Simulation summary

Within r2SCAN+rVV10, Pd2CuAg (P4/mmm, No. 123) is found to have a rigidity modulus of 45 GPa and a Young's modulus of 125 GPa.
ordered Mg0.75Cd0.25VF4 (Cmmm, No. 65) was studied in r2SCAN+U, where its calculated electronic band gap Eg with SOC included equals 1.50 eV.
Y5Ta2O12 (C2/m, No. 12) was studied in r²SCAN, where its volumetric mass density equals 6.51 g/cm³, its signed distance to the hull of all other phases (positive above) equals 37 meV per atom, its E_coh per atom equals 7.35 eV per atom and its total DOS at the Fermi energy equals 0.06 per eV per atom.
Within r²SCAN, the (10-10) surface of MgTiO2 (P63/mmc) is found to have a specific surface energy of 1.7 J m⁻².